| Crystal | Space group | Functional | Remark | Result |
|---|---|---|---|---|
| NbVO5 | #129 | PET-MAD-S 1.6 (machine-learned potential) | - | average volume per atom 14 Å3/atom |
| C3H5I5NNb | #33 | HSE06+D3(BJ) | doubtful | CBM effective mass 3.51 mₑ |